cyclo[CH$_2$CH$_2$CH$_2$CHCH]* → cyclo[CH$_2$CH$_2$CHCHCH]* + H* on Ni-terminated δ-Ni$_2$Si(100) (axes b < a < c) by rev-vdW-DF2 -> d$_{TS}$(C-H), breaking bond 1.54 Å, imaginary frequency of the transition state (magnitude, rigid slab) 812 1/cm, net Bader charge of the adsorbate at the transition state -0.18 e, ZPE correction to E$_a$,fwd -0.16 eV
the reaction CHC(CF3)O* + O* → CC(CF3)O* + OH* on Rh(111) by rev-vdW-DF2 -> d$_{TS}$(C-H), breaking bond 1.43 Å, TS H···O distance (bond formation) 1.29 Å, imaginary frequency of the transition state (magnitude, rigid slab) 1706 1/cm, net Bader charge of the adsorbate at the transition state -1.29 e, ZPE correction to E$_a$,fwd -0.15 eV
reaction Ru(dmpd)* → Ru(CH3C(CH)CHC(CH2)CH3)* + H* on Ru(10-15), dmpd: 2,4-dimethylpentadienyl by rev-vdW-DF2 -> d$_{TS}$(C-H), breaking bond 1.55 Å, imaginary frequency of the transition state (magnitude, rigid slab) 860 1/cm, net Bader charge of the adsorbate at the transition state -0.48 e, ZPE correction to E$_a$,fwd -0.16 eV
the reaction CH2CHCH2* → CH2CHCH* + H* on Mo(110) by rev-vdW-DF2 -> d$_{TS}$(C-H), breaking bond 1.76 Å, imaginary frequency of the transition state (magnitude, rigid slab) 795 1/cm, net Bader charge of the adsorbate at the transition state -1.13 e, ZPE correction to E$_a$,fwd -0.15 eV
cyclo[C(CH)CHCHCHCH]* → cyclo[C(C)CHCHCHCH]* + H* on Ir(211) by rev-vdW-DF2 -> d$_{TS}$(C-H), breaking bond 1.46 Å, imaginary frequency of the transition state (magnitude, rigid slab) 799 1/cm, net Bader charge of the adsorbate at the transition state -0.45 e, ZPE correction to E$_a$,fwd -0.15 eV
reaction (Cp)* → cyclo[CCHCHCHCH]* + H* on Ru/Si-terminated CsCl-type RuSi(110) by rev-vdW-DF2 (remark: the barrier may be too low, as DFT didn't follow the whole path) -> d$_{TS}$(C-H), breaking bond 1.70 Å, imaginary frequency of the transition state (magnitude, rigid slab) 691 1/cm, net Bader charge of the adsorbate at the transition state -0.60 e, ZPE correction to E$_a$,fwd -0.17 eV
dissociation of adsorbed CH$_3$CHCH$_2$ into CH$_3$CHCH* and H* on Si-terminated t-WSi$_2$(112) (tetragonal) by rev-vdW-DF2 -> d$_{TS}$(C-H), breaking bond 1.68 Å, imaginary frequency of the transition state (magnitude, rigid slab) 756 1/cm, net Bader charge of the adsorbate at the transition state -1.63 e, ZPE correction to E$_a$,fwd -0.17 eV
the reaction cyclo[CH2CH2CH2CHCH]* → cyclo[CH2CH2CHCHCH]* + H* on Si-terminated MnP-type RhSi(011) (axes b < a < c) by rev-vdW-DF2 -> d$_{TS}$(C-H), breaking bond 1.45 Å, imaginary frequency of the transition state (magnitude, rigid slab) 650 1/cm, net Bader charge of the adsorbate at the transition state -0.32 e, ZPE correction to E$_a$,fwd -0.18 eV
surface dissociation step CH$_3$NHCH* + * → CH$_3$NHC* + H* on Al/Co-terminated CoAl(110) by rev-vdW-DF2 (remark: the saddle is mainly another motion than the bond's breaking) -> d$_{TS}$(C-H), breaking bond 1.12 Å, imaginary frequency of the transition state (magnitude, rigid slab) 53 1/cm, net Bader charge of the adsorbate at the transition state -0.13 e, ZPE correction to E$_a$,fwd -0.02 eV
decomposition of surface-bound CH$_3$CH(CH$_3$)NCHCNC(CH$_2$)CH$_3$ to surface-bound CH$_3$CH(CH$_3$)NCHCNC(CH$_2$)CH$_2$ and hydrogen adatom on Ni(111) by rev-vdW-DF2 -> d$_{TS}$(C-H), breaking bond 1.44 Å, imaginary frequency of the transition state (magnitude, rigid slab) 796 1/cm, net Bader charge of the adsorbate at the transition state -0.93 e, ZPE correction to E$_a$,fwd -0.13 eV
dissociation of adsorbed CH$_3$C into CH$_2$C* and H* on Si-terminated t-MoSi$_2$(112) (tetragonal) by rev-vdW-DF2 -> d$_{TS}$(C-H), breaking bond 1.61 Å, imaginary frequency of the transition state (magnitude, rigid slab) 1228 1/cm, net Bader charge of the adsorbate at the transition state -1.78 e, ZPE correction to E$_a$,fwd -0.18 eV
decomposition of adsorbed cyclo[CH$_2$CH$_2$CH$_2$CH$_2$CH$_2$CH$_2$CHCH] to adsorbed cyclo[CH$_2$CH$_2$CH$_2$CHCH$_2$CH$_2$CHCH] and adsorbed H on Si-terminated PtSi(011) (cell axes b < a < c) by rev-vdW-DF2 -> d$_{TS}$(C-H), breaking bond 1.87 Å, imaginary frequency of the transition state (magnitude, rigid slab) 443 1/cm, net Bader charge of the adsorbate at the transition state -1.00 e, ZPE correction to E$_a$,fwd -0.21 eV
the reaction C2H4* → CH2CH* + H* on Mo/N-terminated β-Mo2N(001) by rev-vdW-DF2 -> d$_{TS}$(C-H), breaking bond 1.74 Å, imaginary frequency of the transition state (magnitude, rigid slab) 701 1/cm, net Bader charge of the adsorbate at the transition state -0.96 e, ZPE correction to E$_a$,fwd -0.12 eV
the reaction CHCHCCHC* → CHCCCHC* + H* on Si-terminated C49-TiSi2(021) (axes a < c < b) by rev-vdW-DF2 (remark: the saddle has no imaginary mode on a rigid slab) -> d$_{TS}$(C-H), breaking bond 2.62 Å, net Bader charge of the adsorbate at the transition state -3.28 e, ZPE correction to E$_a$,fwd -0.20 eV
surface dissociation step CH$_3$CHCH* + * → CH$_3$CCH* + H* on Al/Rh-terminated RhAl(110) by rev-vdW-DF2 -> d$_{TS}$(C-H), breaking bond 1.55 Å, imaginary frequency of the transition state (magnitude, rigid slab) 782 1/cm, net Bader charge of the adsorbate at the transition state -0.63 e, ZPE correction to E$_a$,fwd -0.14 eV
dissociation of cyclo[CH$_2$CHCHCHCHCHCHCH]* into cyclo[CCHCH$_2$CHCHCHCHCH]* and H* on the Al-terminated (001) slab of θ-CuAl$_2$ by rev-vdW-DF2 (remark: the surface itself rearranges) -> d$_{TS}$(C-H), breaking bond 1.47 Å, imaginary frequency of the transition state (magnitude, rigid slab) 933 1/cm, net Bader charge of the adsorbate at the transition state -2.74 e, ZPE correction to E$_a$,fwd -0.24 eV
reaction Ir(cod)* → Ir(cyclo[CCH2CH2CHCHCH2CH2CH])* + H* on Si-terminated IrSi(011) (axes b < a < c), cod: 1,5-cyclooctadiene by rev-vdW-DF2 -> d$_{TS}$(C-H), breaking bond 1.40 Å, imaginary frequency of the transition state (magnitude, rigid slab) 751 1/cm, net Bader charge of the adsorbate at the transition state -0.79 e, ZPE correction to E$_a$,fwd -0.17 eV
decomposition of surface-bound CH$_3$CH(CH$_3$)OH to surface-bound CH$_3$CH(CH$_2$)OH and hydrogen adatom on W(110) by rev-vdW-DF2 -> d$_{TS}$(C-H), breaking bond 1.46 Å, imaginary frequency of the transition state (magnitude, rigid slab) 1086 1/cm, net Bader charge of the adsorbate at the transition state -0.34 e, ZPE correction to E$_a$,fwd -0.15 eV
surface dissociation step CH$_2$CHCCH* + * → CH$_2$CHCC* + H* on Al/Ir-terminated IrAl(110) by rev-vdW-DF2 -> d$_{TS}$(C-H), breaking bond 1.44 Å, imaginary frequency of the transition state (magnitude, rigid slab) 778 1/cm, net Bader charge of the adsorbate at the transition state -0.72 e, ZPE correction to E$_a$,fwd -0.16 eV
the reaction CH3CH2CH3* → CH3CH2CH2* + H* on Si-terminated NiSi2(111) by rev-vdW-DF2 -> d$_{TS}$(C-H), breaking bond 1.47 Å, imaginary frequency of the transition state (magnitude, rigid slab) 1253 1/cm, net Bader charge of the adsorbate at the transition state -0.32 e, ZPE correction to E$_a$,fwd -0.15 eV
reaction Ni(acac)2* → Ni(CH3C(O)CHC(CH2)O)(acac)* + H* on Ni/Si-terminated NiSi(111) precovered with 2.6 Si per nm², 1.54 nm² cell, acac: acetylacetonate by rev-vdW-DF2 -> d$_{TS}$(C-H), breaking bond 1.49 Å, imaginary frequency of the transition state (magnitude, rigid slab) 1146 1/cm, net Bader charge of the adsorbate at the transition state -2.21 e, ZPE correction to E$_a$,fwd -0.14 eV
H atom transfer from adsorbed CH$_3$CCH to the Si-terminated TaSi$_2$(10$\bar{1}$2) surface, leaving CH$_2$CCH* by rev-vdW-DF2 -> d$_{TS}$(C-H), breaking bond 1.66 Å, imaginary frequency of the transition state (magnitude, rigid slab) 736 1/cm, net Bader charge of the adsorbate at the transition state -1.99 e, ZPE correction to E$_a$,fwd -0.17 eV
the reaction cyclo[C(CH2CH3)CH2CH2CHCH]* → EtCpH* + H* on Al-terminated RuAl(100), EtCpH: 1-ethylcyclopentadiene by rev-vdW-DF2 -> d$_{TS}$(C-H), breaking bond 1.52 Å, imaginary frequency of the transition state (magnitude, rigid slab) 1255 1/cm, net Bader charge of the adsorbate at the transition state -1.38 e, ZPE correction to E$_a$,fwd -0.18 eV
reaction Zr(N(CH3)2)4* → Zr(CH3NCH2)(N(CH3)2)3* + H* on Si-terminated ZrSi2(021) (axes c < a < b) by rev-vdW-DF2 -> d$_{TS}$(C-H), breaking bond 1.45 Å, imaginary frequency of the transition state (magnitude, rigid slab) 1029 1/cm, net Bader charge of the adsorbate at the transition state -1.36 e, ZPE correction to E$_a$,fwd -0.17 eV